{"formula": "trigonal VSiGe", "sg": "P3_212, #153", "xc": "optB88-vdW", "remark": "doubtful: it includes the strain energy of another functional's geometry", "excess enthalpy over a mechanical mixture of P6222 VGe2 and P6222 VSi2 [meV atom⁻¹]": 33.19}